Simulation summary

Q: What does WC give for rhombohedral InGaNAs [R3m] (-3% biaxial strain in the (0001) plane)?
A: The DOS within ~0.2 eV of E_F is 0.126 states/eV per atom.